First-principles data

crystal; symmetry; case; functional; formation energy [eV per atom]; lab value
cubic Li2MgGa; F-43m; -; r2SCAN; -0.25; -
tetragonal thallium metaniobate; P4mm; -; r2SCAN+rVV10; -2.33; -
orthorhombic LiMgMn2GeAs; Pmm2; -; r2SCAN; -0.44; -
monoclinic NbSbO5; Cc; -; HSE06; -2.01; -
tetragonal ZrTi3O8; P-4m2; NSP calculation; r2SCAN; -3.40; -
tetragonal Bi2ThO4Cl2; I4/mmm; -; HSE06; -2.13; -
hexagonal Nb3MoB8; P6/mmm; -; r2SCAN; -0.64; -
HfO2; C2/m; -; PBE0; -3.59; HfO2 (phase not stated): formation enthalpy = -273.6 kcal/mol (298.15 K, combustion calorimetry)
trigonal ZrTaAsS; P3m1; -; r2SCAN+rVV10; -1.21; -
ScIr3H; Pm-3m; -; SCAN; -0.53; -
monoclinic Ag2Ni3Mn3FePd(PO4)6; C2; -; r2SCAN+U; -2.02; -
ZnPt3O7; Pnma; -; r2SCAN; -0.76; -
rhombohedral ScHO; R-3m; -; HSE06; -2.29; -
cubic Ti4ReOs3; Im-3m; -; r2SCAN; -0.73; -
tetragonal Rb2ZrAs2; P-4m2; -; r2SCAN+rVV10; -0.64; -
cubic Zr3CdO; Pm-3m; -; r2SCAN; -1.17; -
rhombohedral Ga3Al3O8; R3m; -; r2SCAN; -2.60; -
monoclinic Ba3HgCo2O6; C2; -; r2SCAN+U; -1.97; -
AtBr; Pnma; -; HSE06+D3; -0.11; -
cubic LiPdGa2; Fm-3m; -; r2SCAN; -0.52; -
orthorhombic Li3Ti2O5; Immm; -; r2SCAN+U; -2.84; -
orthorhombic Be4SiO6; C222; -; r2SCAN; -2.91; -
cubic Na4Ca(CN2)3; Im-3m; -; r2SCAN; -0.74; -
LiBe3Al2; P63/mmc; -; PBEsol; 0.09; -
trigonal magnesium fluoroborate; P-3m1; -; r2SCAN; -3.29; -
TiPd5Hg2; P4/mmm; -; r2SCAN; -0.42; -
cubic germanium monotelluride; P2_13; NSP calculation; r2SCAN; 0.02; GeTe (R3m): formation enthalpy = -7.8 kcal/mol, or -0.169 eV/atom (298 K)
Y2VO5; Pnma; -; r2SCAN; -3.48; -
monoclinic Hg2TeF5; Cm; -; r2SCAN+rVV10; -1.77; -
InGa3Se4; P63mc; -; r2SCAN+rVV10; -0.65; -
monoclinic InSiSe3; C2/m; -; r2SCAN+rVV10; -0.47; -
rhombohedral Sr5Sm2Rh; R-3m; -; r2SCAN; -0.21; -